DFT (LDA) predicts that a neutral Ge-site vacancy in CsGeBrI2 (space group P1) (30-atom simulation cell, with respect to the elemental phases) (remark: doubtful: it includes the strain energy of another functional's geometry) has a formation enthalpy of 1.30 eV.
SevenNet-l3i5 (machine-learned potential) predicts that the (110) surface of Ba2MgSeO6 (space group Fm-3m) (8.4 Å film) has a surface energy γ of 0.97 J m⁻².
DFT-HSE06 gives La on the vanadium site in Pd3V (space group Pm-3m) (1 of 8 replaced) (remark: doubtful: the run may have ended in a false, metastable or unconverged electronic or spin state) a near-Fermi-level density of states (DOS, window half-width ≈ 0.4 eV) of 0.560 states/eV per atom, a spin polarisation near the Fermi level of 32.01 %, a total spin moment ms of the cell of 14.23 Bohr magnetons and a maximum local spin moment of 2.324 Bohr magnetons.
DFT-r2SCAN predicts that NbSc2Si2 (101) (space group P4/mbm) (slab thickness = 13.0 Å) has a WF of 3.64 eV.
DFT (LDA) predicts that a neutral native Se interstitial in Zn2SSe (space group Cm) (24-atom simulation cell, with respect to the elemental phases) (remark: doubtful: it includes the strain energy of another functional's geometry) has a formation enthalpy of 2.38 eV.
HISS+SOC gives the (110) surface of CdSiN2 (space group I-42d) (10.1 Å film) (remark: doubtful: it includes the strain energy of another functional's geometry) a surface energy γ of 2.04 J m⁻².
HISS predicts that a neutral Pt-site vacancy (next to 6 Cu and 6 Pt) in Cu2Pt7 (space group P-31m) (27-atom supercell) has a near-Fermi-level density of states (DOS, window half-width ≈ 0.4 eV) of 0.600 states/eV per atom.
r2SCAN+SOC gives La on the Ba site in Ga6IrBa (space group P4/mmm) (1 of 4 replaced) a near-Fermi-level density of states (DOS, window half-width ≈ 0.4 eV) of 0.364 states/eV per atom.
DFT-HSE06 predicts that the (10-10) surface of Ti3N (space group R-3c) (7.3 Å film) has a near-Fermi-level density of states (DOS, window half-width ≈ 0.2 eV) of 0.465 states/eV per atom.
GAM predicts that IrLaAs2 (11-20) (space group R-3m) (slab thickness = 6.1 Å) has a WF of 3.42 eV.
DFT-PBEsol predicts that As on the S site (site 5 of 8) in Zn5Mg3S8 (space group P3m1) (1 of 24 replaced) has a total spin moment ms of the cell of 1 Bohr magnetons and a maximum local spin moment of 0.398 Bohr magnetons.
PBEsol+D3 gives a freestanding sheet of tin monoarsenide (space group R3m) (number of layers: 1) an EA of 4.14 eV.
DFT-PBEsol predicts that Ni2FeRhO6 (space group R3) has a calculated gap between the highest occupied and lowest unoccupied levels of 0.000 eV.
MACE-MPA-0 (machine-learned potential) predicts that PdPt3Te5Se3 (space group R3) has a GH of 25.45 GPa, a Hill Young's modulus EH of 68.52 GPa, a maximum zone-centre vibrational frequency of the computational cell of 154.0 cm⁻¹, an enthalpy of mixing ΔH_mix from the R-3 end members PdPt3Se8 and PdPt3Te8 of -11.78 meV atom⁻¹, a Voigt-Reuss-Hill Poisson ratio ν_VRH of 0.346 and a vL (polycrystal) of 3.396 km/s.
DFT-r2SCAN gives Ti on the In site (site 8 of 8) in In8As5Sb3 (space group Pm) (1 of 16 replaced) an a-axis lattice constant of 6.258 Å, a unit cell dimension b of 4.433 Å, a unit-cell edge length c of 17.70 Å, a mean distance between the dopant and its 4 nearest neighbours of 2.598 Å and a ΔV/V (per-atom volumes) of -0.743 %.
DFT-HSE06 predicts that In on the Al site (next to 2 As and 2 Sb) in Al4GaAs4Sb (space group F222) (1 of 12 replaced) has an a-axis lattice constant of 4.101 Å, a unit-cell edge length c of 29.01 Å, a mean distance between the dopant and its 4 nearest neighbours of 2.684 Å and a ΔV/V (per-atom volumes) of 1.310 %.
HSE12 predicts that Sb on the Al site (12-fold site) in epsilon-Al8Fe5 (1 of 16 replaced) has a near-Fermi-level density of states (DOS, window half-width ≈ 0.4 eV) of 0.253 states/eV per atom, a spin polarisation near the Fermi level of -9.68 % and a maximum local spin moment of 2.826 Bohr magnetons.
DFT-HSE06 gives vanadium on the Zr site in L12 zirconium trialuminide (space group Pm-3m) (1 of 8 replaced) (remark: doubtful: it includes the strain energy of another functional's geometry) a substitutional energy of 1.79 eV.
DFT-PBEsol gives Ga2Y4O (space group I4/mmm) a compression modulus of 78 GPa.
HSE06+D3 predicts that HgCdSn2Se4 (space group Pm) has an enthalpy of mixing ΔH_mix from the R3m end members SnHgSe2 and SnCdSe2 of 0.408 meV atom⁻¹.
r2SCAN+SOC gives WV2TiSi8 (space group P2) a near-Fermi-level density of states (DOS, window half-width ≈ 0.4 eV) of 0.367 states/eV per atom.
DFT-PBEsol predicts that a neutral O-site vacancy in MgSr3O (space group Pm-3m) (40-atom supercell) has a near-Fermi-level density of states (DOS, window half-width ≈ 0.4 eV) of 0.774 states/eV per atom.
DFT-PBEsol predicts that GaInO3 (space group P6_1) has a strong-absorption onset (α = 10 μm⁻¹) of 3.177 eV, a R at 589 nm of 12.53 %, an optical constant n at 589 nm of 2.095, a k (589 nm) of 0.015, an optical constant n at 193 nm of 1.827 and a k (193 nm) of 0.539.
sX-LDA predicts that HgCd2S2Te (100) (space group I-4m2) (slab thickness = 6.5 Å) has an EA of 4.42 eV.